Computed values

calcium titanium chloride (CaTiCl6) in R-3, temperature: 300
functional: Boltzmann equation in PET-MAD, on a structure that the potential relaxed and DFT didn't
wave-like tunneling fraction of κ_L at 300 K from the Boltzmann transport equation with a machine learning potential: 16.00 %
relative contribution of four-phonon processes to the scattering of heat-carrying modes at 300 K, from the Boltzmann transport equation with a machine-learned potential: 17.0 %
κ-weighted median phonon MFP (MLIP, BTE, 300 K): 16.3 nm
lattice thermal conductivity along the a axis at 300 K from the Boltzmann transport equation with a machine learning interatomic potential: 1.63 W/mK
BTE-calculated LTC along the b axis at 300 K using a machine-learning force field (MLFF): 1.63 W/mK
κ_L,c(300 K) from MLIP + phonon BTE: 1.88 W/mK